Ca2S3O3 (No. 5) was studied in BLYP, where its calculated bandgap equals 1.0 eV.

Within WC+SOC, NaLi3Sr2S4 (No. 8) (in the NaLi3Sr2Se4 lattice) is found to have a calculated bandgap of 2.8 eV.

Li2GeSe3 (No. 44) (under biaxial strain of -1% in the (001) plane) was studied in rSCAN, where its calculated bandgap equals 0.9 eV.

Within DFT-LDA, GaAlSb2 (No. 25) is found to have a calculated bandgap of 0.5 eV.

Ti2Te (No. 139) was studied in HSE, where its calculated bandgap equals 0.0 eV.

Within HSE12s+SOC, TiAuIn2 (No. 123) (-1.2% uniaxial deformation along [001]) is found to have a calculated bandgap of 0.0 eV.

Within evGW0@PBEsol, Sr2H4SeS3 (No. 8) (-1% uniaxial deformation along [001]) is found to have a calculated bandgap of 5.5 eV.

Within GGA-PBEsol, MgZn3Te3Se (No. 38) is found to have a calculated bandgap of 0.6 eV.

MnAl4 (Im-3m) (on the lattice of MnGa4) was studied in TPSS, where its calculated bandgap equals 0.0 eV.

SnHgS2 (No. 156) (+0.5% uniaxial deformation along [11-20]) was studied in HSE (remark: doubtful: two programs disagree under PBEsol), where its calculated bandgap equals 0.5 eV.

Within HSE, YZn3Ru2 (No. 65) (in the YZn3Co2 lattice) is found to have a calculated bandgap of 0.0 eV.

CaLa2CrO6 (No. 148) was studied in PBEsol+SOC, where its calculated bandgap equals 0.0 eV.